Simulation summary

According to DFT-PBEsol, AgRb$_3$Cl$_4$ (Pm$\bar{3}$m) (remark: doubtful: the cell and its end members may not have kept one structure) has a mixing energy relative to RbCl and AgCl in the Fm$\bar{3}$m structure of 112.5 meV atom⁻¹.